First-principles data

| Formula | Space group | Method | Result |
|---|---|---|---|
| CaPdZn₃ | No. 63 | r²SCAN | palladium 4d occupation number per atom 9.6; centroid of the occupied Pd 4d PDOS (E_F = 0) -3.11 eV; zinc 3d occupation number per atom 10; centroid of the occupied Zn 3d PDOS (E_F = 0) -7.46 eV |
| Mg₂Ir₃Zn | No. 194 | r²SCAN | iridium 5d occupation number per atom 8.3; centroid of the occupied Ir 5d PDOS (E_F = 0) -2.93 eV; zinc 3d occupation number per atom 9.9; centroid of the occupied Zn 3d PDOS (E_F = 0) -7.40 eV |